Formula	Case	Theory	Remark	Activation barrier with respect to the separately adsorbed reactants [eV]
the reaction MoCl4* + H* → MoCl3* + HCl* on Mo(321) precovered with 10.8 H per nm²	1.11 nm² cell	r2SCAN+rVV10//rev-vdW-DF2	the same calculation in rev-vdW-DF2 missed its lab check on clean surfaces' barriers; an adsorbed state may be short-lived; it may split as it lands; the layer rearranges into a higher form than its reference, and a lower one may exist; only an estimate, as no saddle converged	2.20
conversion of adsorbed CHCCCHO and adsorbed oxygen into adsorbed CHCCCO and adsorbed OH on Ir(100)	-	optB88-vdW//rev-vdW-DF2	the same calculation in rev-vdW-DF2 missed its lab check	1.12
the reaction Rh(C2H4)2(Cp)* + O* → Rh(C2H4)2* + cyclo[CH(O)CHCHCHCH]* on Rh(111) precovered with 5.1 O per nm²	1.57 nm² cell	rev-vdW-DF2	this method missed its lab check on clean surfaces' barriers; only an estimate, as no saddle converged	1.37